compound	case	theory	remark	result
amorphous SiO2 film surface with an areal OH density of 4.1/nm²	tricarbonyl(cycloheptatriene)molybdenum adsorbed on a full inhibitor layer of (dimethylamino)trimethylsilane (bound by SiMe3(NMe2) + H* → SiC3H9* + C2H7N; 2.8 per nm²), lateral cell area: 1.45 nm²	rev-vdW-DF2//r2SCAN+rVV10	not checked against measurements; one patch of a glass that a learned potential made; the slab has a lower form	molecular E_ads, negative for exothermic adsorption -0.53 eV
bare amorphous InGaZnO4	surface Zn atom (bonded to 4 O; 1.7 Å below the adsorbate-free surface's top heavy atom) beside reacted ZnMe2 (split into CH3Zn (on O) and CH3 (on In)), coverage 0.86 per nm²	PBEsol ΔSCF on r2SCAN+rVV10 geometries	its lab check passed, but had no case like this; one small patch, and a learned potential made the glass; its calibration, in a metal, may not carry over; other products may be lower	EB(Zn 2p3/2) (adsorbate-free surface E_vac = 0, calibrated to one experimental line) 1027.41 eV
clean Ru(0001)	reaction C2H5O* + H2O → EtOH + OH* at a full inhibitor layer of ethanol (bound by EtOH → C2H5O* + ½ H2; 5.7 per nm²), lateral cell area: 1.57 nm²	optB88-vdW//r2SCAN+rVV10	r2SCAN+rVV10 missed its lab check on layers' densities and losses; a barrierless path may exist	transition-state energy relative to the separated reactants -0.29 eV
am-HfO2 with a surface OH concentration of 6.7 per nm²	surface O atom (bonded to O and 3 Hf; 4.6 Å below the adsorbate-free surface's top heavy atom; one of 2 alike) beside reacted ClF3 (split into ClF (with no bond to the surface) and 2 × F (on Hf)), surface concentration Γ = 0.84 nm⁻²	r2SCAN+rVV10	one small patch, and a learned potential made the glass; other products may be lower	bond length d(O-O) 1.46 Å; minimum O–Hf bond length 2.26 Å; max. O-Hf bond distance 2.48 Å
reaction Mo(CO)6* + O* → Mo(CO)5* + CO2* on Mo(110) precovered with 4.6 O per nm²	simulation cell of 1.75 nm² in the surface plane	RPBE//rev-vdW-DF2	the barrier may be too high, as the path starts above the reactants' lowest state; the clean surface's cell may differ in width	ETS(covered) − ETS(clean), both relative to the gas phase 1.18 eV